Simulation summary

r²SCAN+rVV10//rev-vdW-DF2 run on dissociation of adsorbed CH2CH into adsorbed CH2C and H on the Al/Ru-terminated RuAl(110) surface (remark: the same calculation in rev-vdW-DF2 missed its lab check; the slab's lower magnetic state isn't used) finished: forward activation barrier from the adsorbed reactant = 0.35 eV
r²SCAN+rVV10//rev-vdW-DF2 run on surface reaction Si2H6_ad → SiH3SiH2_ad + H_ad on Si-terminated MoSi2(112) (tetragonal phase) in the presence of 4.8 coadsorbed Cl per nm², 1.24 nm² cell (remark: the same calculation in rev-vdW-DF2 missed its lab check on clean surfaces' barriers; the surface itself rearranges; the layer rearranges into a higher form than its reference, and a lower one may exist; only an estimate, as no saddle converged) finished: forward activation barrier from the adsorbed reactant = 0.25 eV, transition-state energy relative to the separately adsorbed products = 0.76 eV, coverage-induced shift of the transition-state energy from its clean-surface value, both relative to the gas phase = -0.13 eV
RPBE//rev-vdW-DF2 run on dissociation step *W(C2H4)Br → *WBr + *C2H4 on the (110) facet of W finished: forward activation barrier from the adsorbed reactant = 1.37 eV
optB88-vdW//rev-vdW-DF2 run on the reaction Pt(acac)2* → Pt(CH3C(O)CHC(CH2)O)(acac)* + H* on Pt(111), acac: acetylacetonate (remark: the same calculation in rev-vdW-DF2 missed its lab check) finished: forward activation barrier from the adsorbed reactant = 0.86 eV, ETS relative to the gas-phase reactant = -1.75 eV